Within rev-vdW-DF2, the reaction (CH3)2NNH2* → N(CH3)2* + NH2* on Ru(0001) precovered with 1.9 chd per nm² (1.59 nm² cell, chd: 1,3-cyclohexadiene) (remark: this method missed its lab check on clean surfaces' barriers; the clean surface's cell may differ in width) is found to have an energy of the transition state less that on the clean surface, both relative to the gas of 0.46 eV.